First-principles data

Q: What does DFT (PBE) give for Hg replacing Li (site 2 of 2) in Li$_2$TaNbO$_6$ (#146) (site fraction 1/8) (remark: doubtful: the moment doesn't fit the electron count, so bands are partly filled on this k-mesh)?
A: The total magnetic moment per cell is 0.876 Bohr magnetons and the largest atomic spin magnetic moment is 0.087 Bohr magnetons.

Q: What does DFT (PBEsol) give for a neutral missing Hf atom (site 2 of 2) in Hf$_3$ZrO$_8$ (#25) (24-site supercell) (remark: doubtful)?
A: The total magnetic moment per cell is 4 Bohr magnetons.

Task: estimate the DFT (PBE) result for Li replacing Mg in MgZnO$_2$ (#166) (site fraction 1/7) (remark: doubtful: the moment doesn't fit the electron count, so bands are partly filled on this k-mesh).
Answer: total magnetic moment per cell 0.712 Bohr magnetons and largest atomic spin magnetic moment 0.063 Bohr magnetons

Q: What does DFT (PBE) give for a neutral N interstitial in LiSrN (P42/mmc) (24-atom cell)?
A: The total magnetic moment per cell is 1 Bohr magnetons and the largest atomic spin magnetic moment is 0.150 Bohr magnetons.

Task: estimate the PBE+D3(BJ) result for Sb substituting for Si (4-fold site) in Si3Se2O4 (C2) (1 in 9) (remark: doubtful).
Answer: total magnetic moment per cell 0.333 Bohr magnetons and largest atomic spin magnetic moment 0.084 Bohr magnetons

Q: What does DFT (PBEsol) give for a neutral missing In atom (site 1 of 2) in Y$_3$ScIn$_4$Al$_4$N$_{12}$ (#156) (24-site supercell) (remark: doubtful: the moment doesn't fit the electron count, so bands are partly filled on this k-mesh)?
A: The total magnetic moment per cell is 2.375 Bohr magnetons and the largest atomic spin magnetic moment is 0.256 Bohr magnetons.

Q: What does hybrid DFT (HSE06) give for Sn replacing Al (site 2 of 4) in Al$_4$Se$_3$S (#156) (site fraction 1/16) (remark: doubtful)?
A: The total magnetic moment per cell is 0.500 Bohr magnetons and the largest atomic spin magnetic moment is 0.040 Bohr magnetons.

Task: estimate the DFT (PBE) result for Cu replacing Zn in Mg$_2$CdZnO$_4$ (#99) (site fraction 1/4).
Answer: total magnetic moment per cell 1 Bohr magnetons and largest atomic spin magnetic moment 0.530 Bohr magnetons

Q: What does DFT (PBEsol) give for Pb substituting for In in InScGaAlO6 (R3) (1 in 4)?
A: The total magnetic moment per cell is 0.924 Bohr magnetons and the largest atomic spin magnetic moment is 0.213 Bohr magnetons.

Task: estimate the HSEsol result for Ge replacing Sb in In$_2$AlAs$_2$Sb (#156) (site fraction 1/4) (remark: doubtful).
Answer: total magnetic moment per cell 0.000 Bohr magnetons and largest atomic spin magnetic moment 0.000 Bohr magnetons

Q: What does DFT (PBE) give for a neutral missing Al atom (site 1 of 2) in Al$_2$TaNbO$_8$ (#8) (36-site supercell)?
A: The total magnetic moment per cell is 2.997 Bohr magnetons and the largest atomic spin magnetic moment is 0.443 Bohr magnetons.

Task: estimate the PBE+D3(BJ) result for a neutral missing In atom (site 2 of 4) in In$_4$Se$_3$S (#156) (32-site supercell) (remark: doubtful: the moment doesn't fit the electron count, so bands are partly filled on this k-mesh).
Answer: total magnetic moment per cell 0.555 Bohr magnetons and largest atomic spin magnetic moment 0.028 Bohr magnetons

Q: What does PBE+D3 give for Si substituting for Al in AuAlAsBr (Cc) (1 in 8)?
A: The total magnetic moment per cell is 1 Bohr magnetons and the largest atomic spin magnetic moment is 0.373 Bohr magnetons.

Q: What does PBEsol+D3 give for a neutral Ga-on-Se antisite defect (site 4 of 4) in Ga$_2$SeS (#156) (48-site supercell) (remark: doubtful)?
A: The total magnetic moment per cell is 0.003 Bohr magnetons and the largest atomic spin magnetic moment is 0.001 Bohr magnetons.

Q: What does DFT (PBEsol) give for a neutral missing Te atom in LaTeCl (#62) (24-site supercell) (remark: doubtful: the moment doesn't fit the electron count, so bands are partly filled on this k-mesh)?
A: The total magnetic moment per cell is 0.874 Bohr magnetons and the largest atomic spin magnetic moment is 0.056 Bohr magnetons.

Task: estimate the DFT (r2SCAN) result for As replacing O in Li$_8$S$_3$O (#221) (site fraction 1/4).
Answer: total magnetic moment per cell 1 Bohr magnetons and largest atomic spin magnetic moment 0.317 Bohr magnetons

Task: estimate the PBE+D3(BJ) result for P replacing Se in Sn$_3$S$_4$Se$_2$ (#164) (site fraction 1/8) (remark: doubtful: the moment doesn't fit the electron count, so bands are partly filled on this k-mesh).
Answer: total magnetic moment per cell 0.778 Bohr magnetons and largest atomic spin magnetic moment 0.155 Bohr magnetons

Task: estimate the DFT (PBE) result for Sb substituting for Se in CdZn3S3Se (Cm) (under +1.6% of biaxial strain in the (001) plane (on the ordered crystal's own axes), 1 in 4) (remark: doubtful).
Answer: total magnetic moment per cell 0.111 Bohr magnetons and largest atomic spin magnetic moment 0.021 Bohr magnetons

Task: estimate the DFT (PBEsol) result for a neutral P vacancy (next to 3 B and 1 Ga) in GaBP2 (R3m) (28-atom cell) (remark: doubtful).
Answer: total magnetic moment per cell 1.001 Bohr magnetons

Q: What does DFT (r2SCAN) give for a neutral Si vacancy in GeSiO4 (P21/c) (36-atom cell)?
A: The total magnetic moment per cell is 3.928 Bohr magnetons and the largest atomic spin magnetic moment is 0.488 Bohr magnetons.

Q: What does DFT (PBEsol) give for a neutral In vacancy in InAlSb2 (Pmn21) (32-atom cell) (remark: doubtful)?
A: The total magnetic moment per cell is 0.151 Bohr magnetons and the largest atomic spin magnetic moment is 0.018 Bohr magnetons.

Q: What does DFT (PBEsol) give for the neutral N self-interstitial in phenacite-type Ge$_3$N$_4$ (28-site supercell)?
A: The total magnetic moment per cell is 1 Bohr magnetons and the largest atomic spin magnetic moment is 0.212 Bohr magnetons.

Task: estimate the DFT (PBE) result for Al replacing Sn in CaB$_2$SnO$_6$ (#148) (site fraction 1/4).
Answer: total magnetic moment per cell 1 Bohr magnetons and largest atomic spin magnetic moment 0.070 Bohr magnetons

Task: estimate the DFT (PBE) result for P on a lattice site in S (#154) (site fraction 1/27).
Answer: total magnetic moment per cell 1 Bohr magnetons and largest atomic spin magnetic moment 0.306 Bohr magnetons

Q: What does DFT-LDA give for a neutral Ag vacancy (site 2 of 2) in Ag2GaVTe4 (I-4) (32-atom cell)?
A: The total magnetic moment per cell is 6.926 Bohr magnetons and the largest atomic spin magnetic moment is 1.721 Bohr magnetons.

Q: What does LAK give for N replacing O (site 3 of 6) in Al$_3$GaO$_6$ (#8) (site fraction 1/24)?
A: The total magnetic moment per cell is 1 Bohr magnetons and the largest atomic spin magnetic moment is 0.523 Bohr magnetons.

Task: estimate the DFT-LDA result for Zn replacing Ga (site 1 of 4) in Ga$_4$Se$_3$S (#156) (site fraction 1/16) (remark: doubtful: the moment doesn't fit the electron count, so bands are partly filled on this k-mesh).
Answer: total magnetic moment per cell 0.551 Bohr magnetons and largest atomic spin magnetic moment 0.052 Bohr magnetons

Q: What does DFT (r2SCAN) give for Y substituting for Zr (site 2 of 2) in HfZr3O8 (Pmm2) (1 in 6)?
A: The total magnetic moment per cell is 0.999 Bohr magnetons and the largest atomic spin magnetic moment is 0.132 Bohr magnetons.

Q: What does revPBE give for a neutral Si vacancy (site 3 of 4) in SiO2 (P1) (24-atom cell)?
A: The total magnetic moment per cell is 2 Bohr magnetons and the largest atomic spin magnetic moment is 0.828 Bohr magnetons.

Q: What does DFT (PBE) give for a neutral missing Mg atom in KMgBi (#129) (24-site supercell) (remark: doubtful)?
A: The total magnetic moment per cell is 0.221 Bohr magnetons and the largest atomic spin magnetic moment is 0.026 Bohr magnetons.

Q: What does DFT (PBE) give for Ge replacing N in wurtzite InN (site fraction 1/18) (remark: doubtful: the moment doesn't fit the electron count, so bands are partly filled on this k-mesh)?
A: The total magnetic moment per cell is 0.704 Bohr magnetons and the largest atomic spin magnetic moment is 0.116 Bohr magnetons.

Task: estimate the DFT (PBE) result for Pb replacing In (site 1 of 2) in In$_2$Ga$_2$AlP$_5$ (#8) (site fraction 1/6) (remark: doubtful).
Answer: total magnetic moment per cell 0.361 Bohr magnetons and largest atomic spin magnetic moment 0.083 Bohr magnetons